Computed values

[r2SCAN+rVV10] Ba2BiSbS5 (Cmc21): c-axis hole mass m_h,c = 0.37 m0, a-axis hole effective mass = 0.84 m0, effective mass of holes in the b direction = 8.1 m0
[DFT-r2SCAN] Na3MnTi2Se6 (P-1): hole effective mass m_h* at 9° to the [01−1] axis = 2.2 m0, hole effective mass m_h* at 9° to the [111] axis = 2.8 m0, hole effective mass m_h* at 25° to the [1−1−1] axis = 6.0 m0
[r2SCAN+rVV10] C6H18CoHgN4S5Sb2 (P-1): hole mass m_h at 9° off the b-axis = 5.2 m0, effective mass of holes at 17° to the ab-plane normal = 6.6 m0
[r2SCAN+U] Mg2Nb2VO8 (C2/c): effective mass of holes in the b direction = 4.9 m0, c-axis hole mass m_h,c = 27 m0
[DFT-r2SCAN] BiCuF5 (C2/c): effective mass of holes in the b direction = 3.2 m0, hole effective mass at 10° from the a* axis = 13 m0, hole mass 10° off the c-axis = 21 m0
[DFT-r2SCAN] Sr8Mn3N9 (P21/c): effective mass of holes in the b direction = 1.4 m0, hole effective mass m_h* at 21° to the [101] axis = 11 m0
[r2SCAN+rVV10] Rb2ZnSnTe4 (I-42m): m* of holes parallel to the (001) plane = 0.75 m0, c-axis hole mass m_h,c = 0.96 m0
[r2SCAN+rVV10] Pr3OsI3 (P21/m): effective mass of holes in the b direction = 0.28 m0, c-axis hole mass m_h,c = 0.98 m0, effective mass of holes normal to the (100) plane = 5.0 m0
[r2SCAN+rVV10] Rb2UO2Cl4 (C2/m): hole effective mass m_h* at 23° to the [101] axis = 1.5 m0, hole effective mass m_h* at 15° to the [10−1] axis = 11 m0, effective mass of holes in the b direction = 34 m0
[DFT-r2SCAN] Ba4ZrO6 (R-3c): m* of holes parallel to the (001) plane = 3.2 m0, c-axis hole mass m_h,c = 0.77 m0
[DFT-r2SCAN] LiSr2ReO6 (I4/m): m* of holes parallel to the (001) plane = 3.9 m0, c-axis hole mass m_h,c = 2.0 m0
[DFT-r2SCAN] SnB2O3F2 (P31m): m* of holes parallel to the (001) plane = 2.6 m0, c-axis hole mass m_h,c = 1.0 m0
[r2SCAN+U+rVV10] MgCr2F12 (P-1): hole effective mass at 17° from the a* axis = 7.7 m0, hole effective mass m_h* at 8° to the [011] axis = 11 m0, hole effective mass m_h* at 13° to the [11−1] axis = 45 m0
[DFT-r2SCAN] europium(II) thiocyanate (C2/c): c-axis hole mass m_h,c = 36 m0
[DFT-r2SCAN] FrV2SbO8 (P-3): m* of holes parallel to the (001) plane = 9.7 m0, c-axis hole mass m_h,c = 7.2 m0
[r2SCAN+rVV10] PbIn2Br4 (C2/m): hole effective mass m_h* at 4° to the [101] axis = 0.20 m0, hole effective mass m_h* at 15° to the [10−1] axis = 0.38 m0, effective mass of holes in the b direction = 0.49 m0